Computed values

According to r2SCAN+rVV10, the reaction BuSH → SBu* + H* (by S-H scission, opening one of the surface's Si-Si bonds; BuSH = butanethiol) on Si(100)-2×1:Cl, with a single Cl on every dimer atom (1.18 nm² cell) (remark: this method missed its lab check on barriers) has an activation barrier from the adsorbed state of 1.52 eV and a transition-state level, with the zero of energy at the separated reactants of 1.16 eV.
At the DD-RSH-CAM level, Ni at the Hf position in monoclinic hafnium dioxide (remark: a charge may not be stable; this method missed its lab check on levels) shows a ZPL energy for electron capture by the -1 charge state of 4.96 eV, a Franck–Condon shift for electron capture at charge -1 of 1.03 eV, an average phonon energy ⟨ħω⟩ for electron trapping at a defect of charge -1 of 72 meV, a lower bound on the HR factor for electron capture at charge -1 of 14.3, a classical barrier for nonradiative electron capture in the -1 charge state of 3.73 eV and a luminescence peak if a centre of charge -1 captures an electron radiatively of 3.93 eV.
At the DLPNO-CCSD(T)/CBS//B3LYP-D4 plus ωB97M-V/SMD solvation level, Si-H bond oxidation by H<sub>2</sub>O<sub>2</sub> in aqueous solution (Si cluster model Si(SiH<sub>3</sub>)(OH)<sub>2</sub>-H) (3 further explicit waters, etchant at 1 mol/L, multistep oxidation) (remark: this method missed its lab check; in ωB97M-V/SMD it lies below a neighboring minimum, so is no barrier from that side) shows a Gibbs free energy of the first transition state (Si-O bond formation and H transfer) relative to the separated reactants at 25 °C of 76.6 kJ/mol.
At the r2SCAN level, an In atom (bonded to 6 O and 1 H; to 6 O without the defect; 2.30 Å from the defect) at interstitial H (charge -1; as H on metal; nearest metals Ga at 1.7 Å, Ga at 2.2 Å, In at 2.3 Å, In at 2.9 Å and Ga at 3.1 Å) in amorphous In-Ga-O with In:Ga = 1:1 (remark: not checked against measurements; a learned potential made the glass; usually not the lowest form at this charge; includes a lasting rearrangement of the glass; without the cell's charged background, about 0.2 eV higher per unit of positive charge; with the core hole its sign may differ) shows a ΔE<sub>B</sub>(In 1s, initial state) with respect to the pristine-film In average of -0.21 eV and an initial-state In 1s core-level binding energy shift relative to the same atom in the defect-free structure of -0.12 eV.
According to B2GP-PLYP-D3(BJ)//ωB97X-D3(BJ), the gas-phase reaction e + POBr → PO + Br⁺ + 2e (remark: not checked against measurements) has a thermochemical threshold E<sub>th</sub>(0 K) of 14.69 eV.
According to ωB97M-V//ωB97X-D3(BJ), the gas-phase silylation Si(CH3)3(N(CH3)2) + Si2H6 → CH3N(CH3)Si(CH3)2SiH3 + SiH3CH3 has a quantum tunnelling correction factor at 100 °C from the Eckart model for the highest transition state of 1.1, a quantum tunnelling correction factor at 200 °C from the Eckart model for the highest transition state of 1.1, a quantum tunnelling correction factor at 300 °C from the Eckart model for the highest transition state of 1 and a quantum tunnelling correction factor at 400 °C from the Eckart model for the highest transition state of 1.
At the scalar-relativistic LDA level, the N + Se system (two neutral atoms in free space) (lowest electronic state found, head-on collision, by centre-of-mass energy) (remark: not checked against measurements) shows a turning-point distance for a collision energy of 1 eV of 1.271 angstrom, a turning-point distance for a collision energy of 3 eV of 1.235 angstrom, a turning-point distance for a collision energy of 10 eV of 1.147 angstrom, a turning-point distance for a collision energy of 30 eV of 1.010 angstrom, a turning-point distance for a collision energy of 100 eV of 0.806 angstrom and a turning-point distance for a collision energy of 300 eV of 0.589 angstrom.
At the r2SCAN on HSE06 geometries level, N at the O position in α-aluminium oxide (R-3c) (charge +2, spin 1/2, about C1 symmetry, nucleus: O with 4 Al at 1.85 to 2.01 Å, 2.41 Å from the atom with the most spin) (remark: in a test radical the isotropic part was over 25% off the all-electron value) shows an isotropic hyperfine parameter a for ¹⁷O of -19.0 MHz and an anisotropic part b of the ¹⁷O hyperfine interaction (A∥ = a<sub>iso</sub> + 2b) of -16.1 MHz.